Cl3 P1 Zn3 (space group Pm) by RS-DDH → calculated smallest direct gap 3.452 eV